| Formula | System | Functional | Remark | Result |
|---|---|---|---|---|
| bare (100)-oriented TiN surface | ordered monolayer of the phosphonic acid C11H25O4P (R-PO(OH)2 → RPO3H* + ½ H2, R = 11-hydroxyundecyl), 2-molecule cell, 4.48 molecules/nm² | BEEF-vdW on rev-vdW-DF2 geometries | this kind of calculation missed its lab check; such changes were mostly too negative | work-function modification Δϕ due to the coating 1.01 eV |
| clean nickel (111) surface | ordered monolayer of the amine C10H6F17N (R-NH2 → RNH2*, R = 1H,1H,2H,2H-perfluorodecyl), 1-molecule cell, 2.4 molecules/nm² | BEEF-vdW on rev-vdW-DF2 geometries | this kind of calculation missed its lab check; such changes were mostly too negative | work-function modification Δϕ due to the coating -1.05 eV |
| bare Ta(110) | ordered monolayer of the alcohol C10H5F17O (R-OH → RO* + ½ H2, R = 1H,1H,2H,2H-perfluorodecyl), 3.26 molecules per nm², 1 per cell | BEEF-vdW on rev-vdW-DF2 geometries | this kind of calculation missed its lab check; such changes were mostly too negative | work-function modification Δϕ due to the coating 0.05 eV |
| clean rutile TiO2 (110) surface | ordered monolayer of the carboxylic acid C7H5F9O2 (R-COOH → RCOO* + H*, R = 1H,1H,2H,2H-perfluorohexyl, H* on a surface anion), 2-molecule cell, 2.09 molecules/nm² | optB88-vdW on rev-vdW-DF2 geometries | this kind of calculation missed its lab check; sensitive to the slab's thickness; such changes were mostly too negative | surface-dipole contribution to the work function change on coating (vacuum-level step, no band bending) -0.85 eV |
| clean platinum (111) surface | ordered monolayer of the phosphonic acid C11H26NO3P (R-PO(OH)2 → RPO3H* + ½ H2, R = 11-aminoundecyl), 1-molecule cell, 5 molecules/nm² | optB88-vdW on rev-vdW-DF2 geometries | this kind of calculation missed its lab check; such changes were mostly too negative; noisy by about 0.05 eV; includes a rearrangement of the surface | work-function modification Δϕ due to the coating -3.18 eV |
| Si(111), with one OH on each top Si atom | ordered monolayer of the aminosilane C10H17NSi (O-H* + R-SiMe2(NMe2) → O-SiMe2R* + HNMe2, R = phenyl), 2-molecule cell, 2.23 molecules/nm² | optB88-vdW on rev-vdW-DF2 geometries | this kind of calculation missed its lab check; such changes were mostly too negative | surface-dipole contribution to the work function change on coating (vacuum-level step, no band bending) -0.33 eV |
| bare (110)-oriented RuO2 surface | ordered monolayer of C6H6O (R-OH → RO* + H*, R = phenyl, H* on a surface anion), 2-molecule cell, 3.4 molecules/nm² | BEEF-vdW on rev-vdW-DF2 geometries | this kind of calculation missed its lab check; r2SCAN+rVV10's magnetism here may be an artefact; such changes were mostly too negative; without spin, though the layer may be magnetic | work-function modification Δϕ due to the coating -0.79 eV |
| bare Rh(111) | ordered monolayer of the sulfonic acid C18H38O3S (R-SO3H → RSO3* + ½ H2, R = octadecyl), 4.02 molecules per nm², 1 per cell | rev-vdW-DF2 | this kind of calculation missed its lab check; such changes were mostly too negative | work-function modification Δϕ due to the coating -2.67 eV |